Calculated properties

| crystal | case | functional | remark | mean Z*aa(Sr) [e] | bb component of the Born effective charge tensor averaged over Sr sites [e] | site-averaged BEC of Sr along c [e] | mean Z*aa(Ti) [e] | bb component of the Born effective charge tensor averaged over Ti sites [e] | site-averaged BEC of Ti along c [e] |
|---|---|---|---|---|---|---|---|---|---|
| SrTiO3 perovskite | (111) film at +1% biaxial strain, space group Cc, pseudocubic axes a ≤ b ≤ c | PBEsol on r2SCAN+rVV10 geometries | not checked against measurements | 2.55 | 2.55 | 2.55 | 6.87 | 6.98 | 6.94 |